DFT results

Crystal	Symmetry	Theory	Result
tetragonal Zr3TaMoTc3C4	No. 99	r2SCAN meta-GGA	net magnetic moment μ 0.00 Bohr magnetons per atom
triclinic Ag4RuO5	No. 2	r2SCAN meta-GGA	net magnetic moment μ 0.00 Bohr magnetons per atom
Pt4CuSb3	R-3m	r2SCAN+rVV10	net magnetic moment μ 0.00 Bohr magnetons per atom
triclinic Na2FeAlMo2O10	No. 2	r2SCAN+U	B0 114 GPa